Relaxed structures from a DFT study of Ge on P's site at the B core of the 30° Shockley partial in BP (F-43m)

They can include metastable forms and reference structures, such as a clean host or a free molecule. Learned potentials proposed many of the starting structures, and made any amorphous part.

The defect in the perfect supercell (B288GeP287, charge +1), relaxed in r2SCAN:
576
Lattice="16.6672 -15.714 0 16.6672 15.714 0 0 0 12.8304" pbc="T T T"
P 16.667 -13.748 -0.001
B 18.518 -13.095 0
P 12.963 -11.129 -0.001
P 18.518 -11.13 0
B 14.814 -10.476 0
B 20.368 -10.476 0.002
P 14.815 -8.51 0
P 20.369 -8.511 0.001
B 11.111 -7.858 0
B 16.665 -7.857 0.001
B 22.219 -7.858 0.003
P 11.112 -5.891 -0.001
P 16.665 -5.891 0
P 22.212 -5.891 0.006
B 7.409 -5.239 0
B 12.962 -5.238 0
B 18.516 -5.238 0.001
B 24.055 -5.243 0.008
P 7.408 -3.273 0
P 12.963 -3.271 0
P 18.518 -3.272 0
B 3.705 -2.619 0
B 9.259 -2.62 0.001
B 14.815 -2.619 0.001
B 20.369 -2.619 0
B 25.923 -2.613 0.002
P 3.705 -0.654 0
P 9.26 -0.653 0.001
P 14.816 -0.652 0.001
P 20.371 -0.654 -0.001
P 25.925 -0.65 -0.001
B 0 0 0
B 5.556 0 0.001
B 11.111 -0.001 0.002
B 16.667 0.001 0.001
B 22.222 0 -0.001
P 5.555 1.965 0
P 11.112 1.966 0.002
P 16.668 1.966 0.001
B 7.406 2.618 0.002
B 12.965 2.614 0.006
B 18.519 2.62 0.001
B 29.63 2.618 -0.001
P 7.406 4.585 0.001
P 12.966 4.58 0.006
P 18.52 4.585 0
B 9.258 5.237 0.004
B 14.816 5.238 0.003
B 20.371 5.238 0
B 25.926 5.236 -0.001
P 9.259 7.205 0
P 20.372 7.203 -0.001
B 11.109 7.856 0.002
B 16.669 7.858 0.002
B 22.223 7.857 0
P 11.102 9.83 0.008
P 16.678 9.824 0.003
P 22.225 9.822 -0.001
B 18.526 10.476 0.004
P 18.522 12.442 0
B 14.816 13.094 -0.001
B 15.74 -13.095 1.604
P 15.741 -11.129 1.603
P 21.296 -11.13 1.604
B 12.037 -10.476 1.603
B 17.591 -10.476 1.605
P 12.037 -8.51 1.603
P 17.591 -8.511 1.604
P 23.147 -8.51 1.605
B 8.334 -7.858 1.603
B 13.888 -7.857 1.604
B 19.442 -7.857 1.605
P 8.335 -5.892 1.603
P 13.888 -5.891 1.603
P 19.439 -5.891 1.606
P 24.999 -5.891 1.604
B 10.186 -5.239 1.604
B 15.739 -5.237 1.604
B 21.287 -5.238 1.608
B 26.854 -5.243 1.616
P 4.632 -3.273 1.603
P 10.186 -3.272 1.604
P 15.741 -3.272 1.604
P 21.294 -3.273 1.604
P 26.853 -3.273 1.6
B 6.483 -2.619 1.604
B 12.037 -2.619 1.605
B 17.591 -2.618 1.604
B 23.146 -2.619 1.604
B 28.705 -2.621 1.602
P 0.927 -0.654 1.603
P 6.482 -0.654 1.604
P 12.038 -0.653 1.605
P 17.593 -0.653 1.604
P 23.148 -0.654 1.602
P 28.705 -0.654 1.601
B 2.778 0 1.604
B 8.333 0 1.605
B 13.89 -0.001 1.606
B 19.444 0.001 1.604
B 24.999 0.002 1.603
B 30.556 0 1.603
P 2.777 1.965 1.604
P 8.334 1.966 1.605
P 13.891 1.964 1.607
P 19.445 1.966 1.603
P 25 1.967 1.602
P 30.557 1.966 1.602
B 4.629 2.619 1.605
B 10.185 2.618 1.606
B 15.742 2.62 1.606
B 21.297 2.619 1.603
B 26.852 2.618 1.603
P 10.186 4.585 1.605
P 15.742 4.586 1.605
P 21.297 4.584 1.602
P 26.853 4.584 1.602
B 6.479 5.238 1.606
B 12.037 5.237 1.607
B 17.594 5.239 1.605
B 23.149 5.238 1.603
P 12.037 7.206 1.603
P 17.594 7.204 1.604
P 23.15 7.203 1.602
B 8.331 7.855 1.607
B 13.889 7.858 1.605
B 19.446 7.857 1.605
P 13.889 9.824 1.6
P 19.45 9.823 1.605
B 15.743 10.476 1.604
B 21.3 10.476 1.605
P 15.742 12.442 1.602
B 17.594 13.095 1.604
P 16.667 -13.748 3.207
B 18.518 -13.094 3.208
P 12.963 -11.129 3.207
P 18.518 -11.129 3.208
B 14.814 -10.475 3.208
B 20.369 -10.476 3.209
P 9.26 -8.51 3.207
P 14.814 -8.51 3.207
P 20.369 -8.511 3.208
B 11.111 -7.857 3.208
B 16.665 -7.856 3.209
B 22.22 -7.857 3.209
P 11.112 -5.891 3.207
P 16.663 -5.891 3.208
P 22.219 -5.892 3.208
B 7.41 -5.239 3.208
B 12.962 -5.238 3.208
B 18.512 -5.237 3.209
B 24.071 -5.24 3.209
P 7.409 -3.273 3.207
P 12.964 -3.272 3.208
P 18.517 -3.272 3.207
P 24.074 -3.273 3.205
P 29.631 -3.272 3.205
B 3.705 -2.619 3.208
B 9.26 -2.619 3.208
B 14.815 -2.619 3.209
B 20.368 -2.618 3.208
B 25.926 -2.619 3.206
P 3.705 -0.654 3.207
P 9.26 -0.653 3.208
P 14.816 -0.653 3.209
P 20.37 -0.653 3.206
P 25.926 -0.652 3.204
P 31.483 -0.653 3.206
B 0 0.001 3.207
B 5.556 0 3.208
B 11.111 0 3.209
B 16.667 0.001 3.209
B 22.221 0.001 3.207
B 27.778 -0.001 3.206
P 5.556 1.965 3.208
P 11.112 1.967 3.209
P 16.668 1.966 3.208
P 22.223 1.966 3.205
P 27.779 1.966 3.205
B 7.407 2.619 3.209
B 12.963 2.619 3.21
B 18.519 2.62 3.208
B 24.073 2.621 3.206
B 29.63 2.619 3.207
P 7.407 4.585 3.209
P 12.964 4.586 3.209
P 18.52 4.585 3.207
P 24.075 4.586 3.205
B 9.258 5.238 3.21
B 14.815 5.24 3.21
B 20.372 5.238 3.208
B 25.927 5.237 3.207
P 9.259 7.205 3.209
P 14.815 7.206 3.208
P 20.373 7.203 3.207
B 11.111 7.857 3.211
B 16.667 7.858 3.209
B 22.224 7.857 3.207
P 11.11 9.825 3.207
P 16.669 9.824 3.206
P 22.227 9.822 3.207
B 12.963 10.475 3.208
B 18.521 10.477 3.208
P 18.521 12.442 3.206
B 14.816 13.095 3.207
B 15.741 -13.094 4.811
P 15.741 -11.129 4.811
P 21.296 -11.129 4.812
B 12.037 -10.476 4.811
B 17.592 -10.475 4.812
P 12.037 -8.51 4.811
P 17.592 -8.51 4.811
P 23.148 -8.51 4.812
B 8.334 -7.858 4.811
B 13.888 -7.856 4.812
B 19.442 -7.856 4.812
P 8.335 -5.891 4.811
P 13.889 -5.89 4.812
P 19.439 -5.891 4.81
P 24.999 -5.89 4.811
B 10.186 -5.238 4.812
B 15.739 -5.237 4.813
B 21.288 -5.238 4.81
B 26.855 -5.241 4.802
P 4.632 -3.272 4.81
P 10.186 -3.272 4.811
P 15.741 -3.272 4.812
P 21.295 -3.272 4.809
P 26.852 -3.271 4.807
B 6.483 -2.619 4.811
B 12.037 -2.619 4.812
B 17.592 -2.618 4.813
B 23.146 -2.619 4.81
B 28.705 -2.62 4.81
P 0.927 -0.653 4.81
P 6.483 -0.653 4.811
P 12.038 -0.652 4.812
P 17.593 -0.653 4.811
P 23.148 -0.653 4.808
P 28.705 -0.653 4.809
B 2.778 0.001 4.811
B 8.334 0 4.812
B 13.889 0 4.813
B 19.445 0.001 4.812
B 24.998 0.005 4.807
B 30.556 0 4.81
P 2.778 1.966 4.811
P 8.334 1.966 4.812
P 13.891 1.966 4.811
P 19.446 1.966 4.811
P 25 1.969 4.807
P 30.557 1.966 4.81
B 4.629 2.619 4.812
B 10.185 2.619 4.813
B 15.742 2.62 4.813
B 21.297 2.62 4.811
B 26.852 2.619 4.81
P 10.186 4.587 4.813
P 15.743 4.587 4.812
P 21.298 4.585 4.81
P 26.853 4.585 4.81
B 6.48 5.238 4.813
B 12.037 5.239 4.814
B 17.594 5.239 4.812
B 23.149 5.238 4.811
P 12.036 7.208 4.815
P 17.595 7.205 4.811
P 23.15 7.203 4.81
B 8.332 7.857 4.813
B 13.889 7.859 4.815
B 19.447 7.858 4.811
P 13.889 9.826 4.813
P 19.451 9.823 4.808
B 15.743 10.476 4.812
B 21.301 10.476 4.81
P 15.743 12.442 4.81
B 17.595 13.096 4.811
P 16.667 -13.748 6.414
B 18.518 -13.094 6.415
P 12.963 -11.128 6.414
P 18.518 -11.129 6.415
B 14.814 -10.476 6.415
B 20.369 -10.476 6.416
P 9.26 -8.51 6.414
P 14.815 -8.509 6.415
P 20.37 -8.51 6.415
B 11.111 -7.857 6.415
B 16.666 -7.856 6.416
B 22.22 -7.857 6.416
P 11.112 -5.89 6.415
P 16.666 -5.891 6.415
P 22.213 -5.89 6.409
B 7.409 -5.238 6.415
B 12.962 -5.238 6.416
B 18.517 -5.237 6.416
B 24.056 -5.241 6.411
P 7.409 -3.272 6.415
P 12.964 -3.271 6.415
P 18.518 -3.272 6.415
P 24.073 -3.272 6.411
P 29.632 -3.272 6.413
B 3.706 -2.618 6.414
B 9.26 -2.619 6.416
B 14.815 -2.618 6.417
B 20.37 -2.618 6.416
B 25.923 -2.606 6.409
P 3.705 -0.653 6.414
P 9.26 -0.652 6.415
P 14.816 -0.652 6.416
P 20.371 -0.653 6.414
P 31.484 -0.653 6.413
P 25.924 -0.646 6.407
B 0.001 0.001 6.415
B 5.556 0 6.415
B 11.111 0 6.416
B 16.667 0.001 6.416
B 22.222 0 6.414
B 27.778 -0.001 6.414
P 5.556 1.966 6.415
P 11.112 1.968 6.416
P 16.668 1.967 6.415
P 22.223 1.965 6.413
P 27.779 1.966 6.413
B 7.407 2.619 6.416
B 12.964 2.617 6.416
B 18.52 2.62 6.416
B 24.075 2.619 6.414
B 29.63 2.619 6.414
P 7.407 4.586 6.416
P 12.966 4.584 6.414
P 18.52 4.585 6.415
P 24.075 4.585 6.414
B 9.258 5.239 6.417
B 14.816 5.24 6.417
B 20.372 5.239 6.415
B 25.927 5.237 6.415
P 9.26 7.207 6.417
P 14.815 7.208 6.417
P 20.372 7.204 6.414
B 11.109 7.861 6.421
B 16.669 7.859 6.415
B 22.224 7.857 6.415
P 11.101 9.835 6.404
P 16.68 9.825 6.41
P 22.225 9.823 6.414
B 12.961 10.476 6.42
B 18.527 10.477 6.411
P 18.523 12.442 6.413
B 14.816 13.095 6.414
B 15.741 -13.095 8.019
P 15.741 -11.129 8.018
P 21.296 -11.129 8.019
B 12.037 -10.477 8.019
B 17.592 -10.475 8.02
P 12.037 -8.51 8.018
P 17.593 -8.51 8.019
P 23.151 -8.508 8.02
B 8.334 -7.858 8.019
B 13.888 -7.857 8.02
B 19.444 -7.856 8.02
P 8.335 -5.891 8.018
P 13.889 -5.89 8.019
P 19.444 -5.891 8.02
P 24.995 -5.881 8.003
B 10.185 -5.238 8.02
B 15.74 -5.237 8.02
B 21.294 -5.238 8.02
B 26.811 -5.217 7.954
P 4.631 -3.272 8.018
P 10.186 -3.271 8.019
P 15.741 -3.271 8.019
P 21.297 -3.273 8.018
P 26.845 -3.27 8
B 6.482 -2.619 8.019
B 12.037 -2.619 8.02
B 17.592 -2.618 8.02
B 23.148 -2.62 8.018
B 28.704 -2.627 8.019
P 0.928 -0.652 8.017
P 6.482 -0.653 8.019
P 12.038 -0.651 8.019
P 17.594 -0.653 8.019
P 23.149 -0.654 8.017
P 28.705 -0.657 8.016
B 2.779 0.001 8.018
B 8.333 -0.001 8.02
B 13.889 0 8.021
B 19.445 0.001 8.019
B 25 -0.001 8.017
B 30.557 -0.001 8.018
P 2.778 1.966 8.018
P 8.333 1.967 8.02
P 13.89 1.968 8.019
P 19.445 1.966 8.018
P 25.001 1.965 8.017
P 30.557 1.966 8.017
B 4.629 2.619 8.02
B 10.184 2.618 8.021
B 15.742 2.621 8.02
B 21.297 2.619 8.018
B 26.853 2.617 8.018
P 10.185 4.589 8.02
P 15.742 4.587 8.02
P 21.297 4.585 8.018
P 26.853 4.584 8.018
B 6.48 5.238 8.02
B 12.041 5.23 8.016
B 17.594 5.239 8.02
B 23.149 5.238 8.018
P 12.036 7.204 8.024
P 17.595 7.205 8.018
P 23.15 7.204 8.018
B 8.335 7.859 8.021
B 13.889 7.861 8.024
B 19.447 7.858 8.019
P 13.91 9.835 8.02
P 19.448 9.823 8.017
B 15.757 10.474 8.008
B 21.299 10.476 8.019
P 15.746 12.444 8.016
B 17.596 13.097 8.017
P 16.669 -13.745 9.622
B 18.52 -13.093 9.623
P 12.963 -11.129 9.622
P 18.519 -11.128 9.623
B 14.814 -10.477 9.623
B 20.37 -10.475 9.624
P 9.26 -8.51 9.622
P 14.815 -8.51 9.623
P 20.371 -8.509 9.623
B 11.111 -7.858 9.623
B 16.666 -7.857 9.624
B 22.223 -7.857 9.624
P 11.112 -5.89 9.622
P 16.666 -5.891 9.623
P 22.225 -5.891 9.623
B 7.409 -5.239 9.623
B 12.962 -5.238 9.624
B 18.517 -5.238 9.624
B 24.077 -5.24 9.624
P 7.408 -3.272 9.622
P 12.964 -3.271 9.623
P 18.519 -3.272 9.623
P 24.075 -3.274 9.621
P 29.649 -3.271 9.619
B 3.705 -2.619 9.623
B 9.26 -2.619 9.624
B 14.815 -2.619 9.624
B 20.37 -2.619 9.623
B 25.928 -2.628 9.62
P 3.704 -0.654 9.622
P 9.26 -0.652 9.623
P 14.816 -0.652 9.623
P 20.371 -0.654 9.622
P 25.927 -0.658 9.619
P 31.489 -0.646 9.62
B 0.004 0.005 9.622
B 5.555 -0.002 9.623
B 11.111 0 9.624
B 16.667 0.001 9.624
B 22.223 0 9.622
B 27.779 -0.006 9.621
P 5.553 1.964 9.623
P 11.112 1.97 9.624
P 16.668 1.967 9.623
P 22.223 1.965 9.621
P 27.779 1.963 9.62
B 7.403 2.614 9.624
B 12.964 2.618 9.625
B 18.519 2.62 9.623
B 24.075 2.618 9.622
B 29.63 2.617 9.622
P 7.402 4.579 9.624
P 12.964 4.588 9.625
P 18.52 4.585 9.623
P 24.075 4.585 9.621
B 9.247 5.225 9.627
B 14.817 5.239 9.625
B 20.372 5.239 9.623
B 25.927 5.236 9.622
P 9.262 7.196 9.624
P 14.816 7.208 9.623
P 20.372 7.204 9.622
B 11.108 7.763 9.633
B 16.669 7.858 9.623
B 22.224 7.857 9.623
Ge 11.115 9.839 9.616
P 16.672 9.825 9.622
P 22.225 9.823 9.622
B 13.044 10.495 9.624
B 18.523 10.476 9.623
P 18.521 12.442 9.622
B 14.822 13.107 9.621
B 15.741 -13.095 11.226
P 15.741 -11.129 11.226
P 21.295 -11.129 11.228
B 12.037 -10.477 11.226
B 17.592 -10.476 11.227
P 12.037 -8.51 11.226
P 17.592 -8.51 11.227
P 23.149 -8.509 11.228
B 8.334 -7.858 11.226
B 13.888 -7.857 11.227
B 19.443 -7.857 11.228
P 8.334 -5.891 11.226
P 13.889 -5.89 11.226
P 19.443 -5.891 11.227
P 24.993 -5.884 11.241
B 10.185 -5.239 11.227
B 15.74 -5.238 11.227
B 21.294 -5.239 11.228
P 4.631 -3.273 11.226
P 10.186 -3.271 11.226
P 15.741 -3.271 11.227
P 21.296 -3.273 11.226
P 26.848 -3.276 11.231
B 6.482 -2.62 11.227
B 12.037 -2.619 11.228
B 17.592 -2.618 11.227
B 23.148 -2.62 11.226
B 28.705 -2.629 11.223
P 0.927 -0.652 11.226
P 6.481 -0.654 11.227
P 12.038 -0.651 11.227
P 17.593 -0.653 11.227
P 23.149 -0.655 11.224
P 28.706 -0.658 11.223
B 2.778 0.001 11.227
B 8.333 -0.001 11.228
B 13.889 0 11.228
B 19.445 0.001 11.227
B 25 -0.002 11.225
B 30.557 -0.002 11.225
P 2.778 1.966 11.227
P 8.332 1.966 11.228
P 13.89 1.967 11.228
P 19.445 1.966 11.226
P 25.001 1.965 11.224
P 30.557 1.965 11.225
B 4.629 2.619 11.228
B 10.184 2.616 11.23
B 15.742 2.62 11.228
B 21.297 2.619 11.226
B 26.852 2.616 11.225
P 10.185 4.586 11.229
P 15.742 4.586 11.227
P 21.297 4.584 11.225
P 26.853 4.584 11.225
B 6.479 5.237 11.229
B 12.042 5.224 11.24
B 17.594 5.239 11.228
B 23.149 5.238 11.226
P 12.036 7.194 11.226
P 17.594 7.205 11.226
P 23.149 7.204 11.225
B 8.332 7.856 11.231
B 13.888 7.859 11.227
B 19.446 7.857 11.227
P 13.908 9.832 11.222
P 19.448 9.823 11.226
B 15.756 10.473 11.238
B 21.299 10.476 11.227
P 15.745 12.443 11.225
B 17.595 13.096 11.227
B 26.808 -5.225 11.3
P 9.26 -8.511 12.829
P 24.073 -3.273 12.829
P 29.631 -3.274 12.827
P 31.483 -0.654 12.829
B 27.778 -0.003 12.828
P 22.223 1.965 12.829
P 27.779 1.965 12.828
B 24.074 2.618 12.829
P 24.075 4.584 12.828
P 14.815 7.206 12.829
B 12.961 10.473 12.826
